Calculated properties

formula; case; method; net spin magnetization integrated over the cell [Bohr magnetons]; maximum site-projected spin moment [Bohr magnetons]
LiNbO3-type ZnPbO3; neutral zinc vacancy (VZn), calculated in a cell of 40 atoms; MS0; 2; 0.187